Simulation summary

MgSe8Zn7 in F-43m, No. 216, C incorporated on the Zn sublattice, ordered alloy, 24g site, 4 Se neighbours at a mean 2.46 Å / HSE06 / shortest C–Se separation, defect charge -1: 1.94 Å / magnitude of the C displacement from its lattice site for defect charge -1: 1.37 Å